hexagonal Co3Pt [P-6m2, no. 187] was studied in DFT (LDA), where its magnetization M equals 1.29 Bohr magnetons per atom. Within DFT (LDA), MoReS4 [Pmmn] is found to have a volume per atom of 16.6 Å³/atom. Within DFT-HSE06, HfPtSe3Te [Cm] (at 1.5 GPa) is found to have an average DOS within approximately ±0.2 eV of the Fermi level of 0.091 states/eV per atom. monoclinic Lu2Sc3GaN6 [Pm, no. 6] was studied in PET-OMAD-S (machine-learned potential), where its formation enthalpy equals -1.58 eV atom⁻¹.